When interstitial Zn (Zn_i) in orthorhombic TiSi (Pnma) is calculated with PBEsol on r²SCAN geometries (remark: not checked against measurements), the dissolution energy of Zn, referenced to bulk Zn is 3.63 eV.
We ran r²SCAN on HSE06 geometries on Se at a substitutional site adjacent to Bi at a substitutional site (Se_Si–Bi_Si) in diamond cubic Si (Fd-3m) (charge 0, spin 1/2, about C3v symmetry) (remark: probably depends on the cell's size) and found that its combined contribution of all bismuth atoms to the net spin magnetisation is 0.01 electrons, its combined contribution of all selenium atoms to the net spin magnetisation is 0.03 electrons and its combined contribution of all silicon atoms to the net spin magnetisation is 0.97 electrons.
We ran HSE06 on interstitial H adjacent to W on the Hf site (H_i–W_Hf) in monoclinic HfO2 (net spin 0 μB at charge +3 and 1 μB at charge +2) (remark: the pair isn't bound at some charges; the host also self-traps holes; such values missed their lab check) and found that its PL FWHM (0 K, hole capture, initial charge +2) is 0.53 eV.
When an ordered monolayer of the thiol C11H25NS (R-SH → RS* + ½ H2, R = 11-aminoundecyl) on pristine Ta(110) (4.35 molecules per nm², 1 per cell) is calculated with rev-vdW-DF2 (remark: this kind of calculation missed its lab check; such changes were mostly too negative; its size may be too small, as electrons may leak into the layer), the work-function modification Δϕ due to the coating is -3.21 eV.
When the reaction Co(tmeda)Cl2* → Co(CH3N(CH2)CH2CH2N(CH3)CH3)Cl2* + H* on Si-terminated CoSi2(111) precovered with 6.1 I per nm² (1.49 nm² cell, tmeda: tetramethylethylenediamine) is calculated with harmonic transition-state theory on r²SCAN+rVV10//rev-vdW-DF2 (remark: the same calculation in rev-vdW-DF2 missed its lab check on clean surfaces' barriers; the layer rearranges into a higher form than its reference, and a lower one may exist; the search may have missed a lower arrangement of the layer; the barrier may be too low, as DFT didn't follow the whole path; may be too fast, as any rise to the separated fragments isn't counted), the common logarithm of the reaction probability per surface collision from the gas phase at 300 °C, layer blocking not included is -10.2.
We ran r²SCAN with semicore states on a Ga atom (bonded to 4 O at 1.81 to 1.86 Å) in amorphous In-Ga-Zn oxide (In:Ga:Zn = 3:2:1) (defect-free, quenched sample 7) (remark: such values missed their lab check; a learned potential made the glass; the sign means little, as η is near 1) and found that its ⁷¹Ga quadrupole coupling constant (C_Q) is -9.9 MHz.
We ran rev-vdW-DF2//r²SCAN+rVV10 on the reaction OH(surface) + HCl(g) → Cl(surface) + H2O(g) on rearranged OH-bearing amorphous Al2O3 slab with 3.6 Cl atoms per nm² in place of OH (1.11 nm² cell) (remark: not checked against measurements; a rebuilt layer, which a real surface needn't reach; one patch of a glass that a learned potential made) and found that its ΔE_r averaged over coverage from 0 to this value is -0.09 eV and its average ΔE of reaction over the coverage range from 1.8 per nm² to the present coverage is -0.10 eV.
We ran HSE06-D3(BJ)//r²SCAN+rVV10 on the etch step (*N)2(*NH)SiF + HCl(g) → (*N)(*NH)SiClF + *NH (HCl breaking the Si-N back bond (to *N)) on a-Si3N4 with coverages of 4.3 nm⁻² for F and 4.3 nm⁻² for NH (at the Si that starts bonded to F at 1.59, N at 1.69, N at 1.80 and N at 1.84 Å, whose 1.80 Å bond breaks, 1.16 nm² cell) (remark: not checked against measurements; a ligand bridges two atoms, which the equation doesn't show; its edge-sharing tetrahedra may be unusually reactive; one patch of a glass that a learned potential made; one site of one small amorphous model; the surface is metastable, as it has a lower form) and found that its product energy relative to the separated reactants is 0.13 eV.